First-principles data

Crystal & Case & Functional & Remark & Migration barrier of the pair of substitutional Mn and a vacancy on Ru sites (along [2-1-10]) [eV] & Migration barrier of the pair of substitutional Mn and a vacancy on Ru sites (along [01-10]) [eV] & Migration barrier of the Mn interstitial or interstitialcy (along [2-1-10]) [eV] & Migration barrier of the Mn interstitial or interstitialcy (along [01-10]) [eV] \\
\hline
Mn diffusion along the coincidence interface of Ru(0001) with β-Si3N4(0001) & matched at 25:3 surface cells, rotated by 30°, Si3N4 strained by 2.6% and 2.6% & RPBE & the same calculation in r2SCAN missed its lab check; an idealized interface & 2.02 & 2.02 & 2.20 & 2.20 \\